Formula & System & Method & Remark & log10 of the gas-surface reaction rate per available site (s⁻¹) at a reactant partial pressure of 1 Torr and 100 °C & log10 of the gas-surface reaction rate per available site (s⁻¹) at a reactant partial pressure of 1 Torr and 200 °C & log10 of the gas-surface reaction rate per available site (s⁻¹) at a reactant partial pressure of 1 Torr and 300 °C & log10 of the gas-surface reaction rate per available site (s⁻¹) at a reactant partial pressure of 1 Torr and 400 °C & Base-10 log of the elementary-step rate constant, in s⁻¹, from the adsorbed initial state at 100 °C & Base-10 log of the elementary-step rate constant, in s⁻¹, from the adsorbed initial state at 200 °C \\
\hline
α-cristobalite SiO2(101) with 4.9 single silanols per nm² & reaction O-SiHCl(OH)* + H2O → O-SiH(OH)2* + HCl (co-reactant's ligand exchange; following O-H* + SiHCl3 → O-SiHCl2* + HCl and then O-SiHCl2* + H2O → O-SiHCl(OH)* + HCl; the grafted Si is bonded to one O of the surface), 1.63 nm² cell & transition-state theory on HSE06-D3(BJ)//r²SCAN+rVV10 with a ωB97M-V cluster correction & r2SCAN+rVV10 missed its lab check on barriers; a higher saddle may lie on the way & -3.8 & -2.8 & -2.1 & -1.6 & -2.1 & 0.8 \\